First-principles data

| Compound | Symmetry | System | Functional | Remark | Result |
|---|---|---|---|---|---|
| bare TiN(100) versus amorphous SiO2 with 4.1 OH per nm² | - | initial uptake of MoOCl4 after the inhibitor bis(dimethylamino)dimethylsilane (100 Pa; a layer with a one-molecule gap in each cell wherever it stays), precursor at 10 Pa | transition-state theory on r2SCAN+rVV10 (no better than guessing on published processes) | this method missed its lab check on sticking probabilities; first steps on ideal surfaces, not a film's selectivity; one patch of a glass that a learned potential made; the slab has a lower form; this approach missed its lab check on selectivity | log10 of the uptake rate on TiN(100) over that on SiO2 (250 °C) 5.2 |
| aqueous-phase ligand exchange between [Si(OH)$_{4}$] and C$_{7}$H$_{6}$O$_{3}$ yielding [Si(C$_{7}$H$_{5}$O$_{3}$)(OH)$_{3}$] + H$_{2}$O | - | ligand, in any protonation state: salicylate | ωB97M-V/SMD//B3LYP-D4 with 12 explicit outer waters | not checked against measurements, and ωB97M-V/SMD's mean absolute error on binding constants is 1.8 log units | log10 of the equilibrium constant at 25 °C -3.0; standard Gibbs energy of reaction at 25 °C 17.1 kJ/mol |
| HfSiO4 | I41/amd | vacancy of O next to interstitial H, charge 0, spin 1/2, about Cs symmetry, nucleus: O with 1 Si at 1.62 Å and 2 Hf at 2.10 to 2.25 Å, 5.74 Å from the atom with the most spin | PBEsol on HSE06 geometries | this charge is never the stable one | isotropic ¹⁷O hyperfine coupling a -22.6 MHz; axial ¹⁷O hyperfine coupling b (A∥ = a + 2b) -1.09 MHz; quadrupole coupling eQVzz/h of ¹⁷O -2.71 MHz; net spin on the atom (in its Voronoi cell) 0.013 electrons |
| BHOC(CH$_{3}$)(CHC(CH$_{3}$)(O)) adsorbate on Mo(321) | - | - | optB88-vdW//rev-vdW-DF2 | the same calculation in rev-vdW-DF2 missed its lab check | formation energy (against BH3(g), H2O(g), CH4(g) and H2(g)) 0.26 eV |
| gaseous ZrOI | - | name: iodooxozirconium | PBE0-D3(BJ)//ωB97X-D3(BJ) | not checked against measurements; probably a little low, as the bonds to iodine come out too short | vertical electron affinity 1.46 eV; anion vertical detachment energy 1.59 eV |
| the gas-phase reaction AlMe2(NHMe) → AlHMe2 + HN=CH2 | - | - | CCSD(T)//PBE0-D3(BJ) | not checked against measurements | reaction enthalpy at 298 K 200.0 kJ/mol |
| 3C-SiC (F-43m) with Ga on 1.56% of the C sites (7.6×10²⁰ cm⁻³) | - | periodic array of neutral dopants, at the undoped r2SCAN lattice, no spin-orbit coupling | LAK on r2SCAN geometries | not checked against measurements | calculated mean energy of the second-lowest minority-spin impurity band in the gap (above the valence band edge) 1.36 eV; calculated bottom of the second-lowest minority-spin impurity band in the gap (above the valence band edge) 1.22 eV; calculated top of the second-lowest minority-spin impurity band in the gap (above the valence band edge) 1.51 eV; filling of the second-lowest minority-spin impurity band in the gap 52 %; share on Ga of the second-lowest minority-spin impurity band in the gap 30 %; share on Ga's neighbors of the second-lowest minority-spin impurity band in the gap 26 % |
| amorphous HfO2 | - | reaction Hf-O + HCl → Hf-Cl + H-O of one molecule with one Hf-O bond, at one 1.92 Å bond picked for a low transition state and for a low product, with the attacked Hf bonded to 7 O, and the leaving O to 2 Hf at an angle of 113° to the bond | PBE0-D3(BJ) on r2SCAN+rVV10 geometries | a learned potential made the glass | calculated gap of the cell at Γ (before the molecule comes) 6.44 eV |
| Si(100)-2×1 saturated with one OH and one H per dimer (OH groups aligned on one side of the row) | - | band of the O-H stretch of OH bonded to Si (4 modes per cell), cell area 1.2 nm² | rev-vdW-DF2 | not checked against measurements | infrared intensity (per cell, field normal to the surface) 69 km/mol |
| a-Si$_{3}$N$_{4}$ with an areal density of 4.3 per nm² for NH$_{2}$ and 4.3 per nm² for NH | - | reaction N-H* + Hf(NEtMe)4 → N-Hf(NEtMe)3* + HNEtMe (Hf(NEtMe)4 = tetrakis(ethylmethylamido)hafnium) at a full inhibitor layer of acetic acid (bound by AcOH + NH2* → C2H3O2* + NH3; 4.3 per nm²), less one molecule per cell,, 1.16 nm² supercell | HSE06-D3(BJ)//r2SCAN+rVV10 | not checked against measurements; crowded by its periodic images; its edge-sharing tetrahedra may be unusually reactive; one patch of a glass that a learned potential made; the slab has a lower form | activation barrier (from the adsorbed state) 1.39 eV |
| c-boron nitride | - | O-on-N substitution, charge 0, spin 1/2, about Td symmetry, nucleus: N with 4 B at 1.56 to 1.57 Å, 2.98 Å from the atom with the most spin, mean of 6 alike | HSE06 | this charge is never the stable one; may not be the lowest state of this charge; not fully relaxed; the cell is far too small for this state | isotropic ¹⁴N hyperfine coupling a 14.6 MHz; axial ¹⁴N hyperfine coupling b (A∥ = a + 2b) -0.02 MHz; quadrupole coupling eQVzz/h of ¹⁴N -0.03 MHz; net spin on the atom (in its Voronoi cell) 0.004 electrons; net s spin on the atom (in its PAW sphere) 0.004 electrons |
| freestanding ZrO$_{2}$ membrane with (111) faces and 5 cation layers, derived from the polar oIII polymorph (Pca2_1) | - | polar axis along c, 1×2 cell, OH⁻ added to the positive face and H⁺ to the negative face, 3 of each per 92 Å² cell | r2SCAN+rVV10 | not checked against measurements; sensitive to the arrangement of H; the k-mesh can miss a band edge | electron affinity (from the bulk band edge, polarization's positive face) 2.17 eV; electron affinity (from the bulk band edge, polarization's negative face) 1.51 eV |